Crystal & Symmetry & Method & E(lowest non-altermagnetic order) − E(lowest altermagnetic order) [meV per magnetic atom] \\
\hline
LiMnMoO$_{4}$F & C2/c & DFT-r2SCAN & -3.8 \\
copper molybdate (CuMoO$_{4}$) & C2/c & r2SCAN+U & -1.6 \\
KMnMoO$_{4}$F & Pna2$_{1}$ & DFT-r2SCAN & -0.6 \\
2H-barium manganite & P6$_{3}$/mmc & DFT-r2SCAN & -1.6 \\
magnesium molybdenum oxide (MgMo$_{3}$O$_{6}$) & C2 & r2SCAN+U & -8.5 \\
GaTcO4 & I41md & DFT-r2SCAN & -90.7 \\
Pr$_{2}$Co$_{2}$In intermetallic & I4$_{1}$/amd & DFT-r2SCAN & -14.9 \\
magnesium titanium oxide (Mg$_{3}$Ti$_{3}$O$_{8}$) & C2/m & r2SCAN+U & -16.0 \\
Cr$_{2}$Ge$_{3}$O$_{9}$ & C2/c & DFT-r2SCAN & -2.0 \\
iron ruthenium oxide (FeRuO$_{4}$) & P2$_{1}$/c & DFT-r2SCAN & -2.8 \\
calcium manganese ruthenium oxide (Ca$_{2}$MnRuO$_{6}$) & P2$_{1}$/c & DFT-r2SCAN & -55.6 \\
manganese iron boride (MnFeB) & Ima2 & DFT-r2SCAN & -188.0 \\